- orthorhombic La₂PdZn₅ (Cmcm): r2SCAN formation energy -0.47 eV per atom
- rhombohedral ordered CsMg₀.₅Zn₀.₅F₃ (R-3m): r2SCAN formation energy -3.14 eV per atom